Formula  Case  Method  Remark  Result
adsorbate-free W(110)  Ru atom (bonded to 6 C, and to 3 W of the surface) of intact adsorbed RuCp2, coverage 0.88 per nm²  PBEsol ΔSCF on r2SCAN+rVV10 geometries  its lab check passed, but had no case like this; partly dissociated, with a bond stretched by over 18%; its calibration, in a metal, may not carry over; less sure for a transition metal in a compound  ruthenium 3d5/2 electron binding energy below the Fermi level after calibration against a single experimental peak 279.95 eV
gas-phase protolysis Ir(MeCp)(chd) + HI → Ir(chd)I + MeCpH  MeCpH: 1-methylcyclopentadiene, chd: 1,3-cyclohexadiene  transition-state theory with Eckart tunneling on r2SCAN-D4//ωB97X-D3(BJ)  the same calculation in ωB97M-V missed its lab check on rates  log10 of the high-pressure-limit rate constant (cm³ molecule⁻¹ s⁻¹) at 100 °C -23.1; log10 of the high-pressure-limit rate constant (cm³ molecule⁻¹ s⁻¹) at 200 °C -21.2; log10 of the high-pressure-limit rate constant (cm³ molecule⁻¹ s⁻¹) at 300 °C -19.9; log10 of the high-pressure-limit rate constant (cm³ molecule⁻¹ s⁻¹) at 400 °C -19.0
cubic SrTiO3  Si substitutional on O, in the growth that favours it most, with chemical potentials relative to the elements of -0.59 eV for Si and -5.03 eV for O  r2SCAN with HSE06 band edges  the perfect host is probably unstable at 0 K; not checked against measurements  E_form at the VBM (q = +4) -7.47 eV; E_form at the VBM (q = +2) -1.02 eV
HCOOH(ads) on bare monoclinic-phase HfO2(-111)  coverage 0.76 per nm², reacted: split into CHO2 (on Hf) and H (on O), 1 O-H bond opened  HSE06-D3//r2SCAN+rVV10  other products may be lower  adsorption energy of the reacted state relative to the gas-phase molecule (negative if exothermic) -2.82 eV